Computed values

DFT (r2SCAN) run on amorphous In-Ga-Zn-O (In:Ga:Zn = 3:1:2), O atom (bonded to 2 In and 2 Ga; 3.38 Å from the defect) at an O vacancy (charge 0; the missing O was bonded to 1 In, 1 Ga and 2 Zn; nearest metals In at 1.4 Å, Zn at 1.8 Å, Zn at 2.6 Å, Ga at 3.0 Å and Ga at 3.6 Å) (remark: such values missed their lab check; a learned potential made the glass) finished: NQCC C_Q for ¹⁷O = -3.90 MHz, asymmetry parameter of the nuclear quadrupole interaction = 0.74